- indium zinc oxide (amorphous, 5 In per 1 Zn), In atom (neighbours O at 2.05, 2.08, 2.15, 2.43 and 2.45 Å; H at 1.90 Å; nearest metal In at 3.13 Å; 1.9 Å from the defect) at an O vacancy holding one H (charge +1; as H on metal; the missing O was bonded to 4 In; nearest metals In at 2.0 Å, In at 2.3 Å, In at 2.5 Å, In at 2.9 Å and Zn at 3.4 Å): r2SCAN meta-GGA (remark: such values missed their lab check, which had only other elements; a learned potential made the glass) quadrupole coupling constant C_Q of ¹¹⁵In 173 MHz, asymmetry parameter η of the electric field gradient tensor 0.80